| Crystal | Space group | Method | Result |
|---|---|---|---|
| monoclinic Ce₅ThP₆ | C2/m, No. 12 | r²SCAN | magnitude of ms(Ce) with SOC 0.88 μB; total spin magnetization with SOC 4.61 μB per formula unit |
| monoclinic Ba₂CaCuSb₂F₁₄ | C2/c, No. 15 | r²SCAN | magnitude of ms(Cu) with SOC 0.75 μB; total spin magnetization with SOC 1.00 μB per formula unit |